First-principles data

[GFN1-xTB (tight binding)] hexagonal InN, biaxially strained by +3% in the (10-10) plane: frequency of the lowest Γ-point optical mode (negative values denote imaginary frequencies) = 69.60 cm-1
[TASK] SnGe5N8 (I-4): computed band gap E_g = 2.4 eV
[PET-OMAD-S (machine-learned potential)] HfZrN (Pmn21): ΔH_f = -1.4 eV per atom
[SevenNet-0 (machine-learned potential)] GaRePt2 (Fm-3m) (remark: without LO-TO splitting): top zone-centre optical mode = 81 cm-1